near-interface oxygen vacancy in a-HfO₂/a-InGa₃Zn₂O₈, 1.4 Å from interface 1 in a-InGa₃Zn₂O₈, coordinated by 2 Ga and 1 Hf
functional: HSE06
remark: one site in one model; a metastable level; the glass itself may hold the carrier; includes a wider rearrangement of the stack; not converged with the cell's size; this method missed its lab check; includes rebonding
vertical level above valence band of amorphous InGa3Zn2O8 (charge +1 to 0): 3.64 eV
relaxation energy after the vertical transition (charge +1 to 0): 1.55 eV
mass-weighted displacement ΔQ between the charge states (+1/0): 21.1 amu^½ Å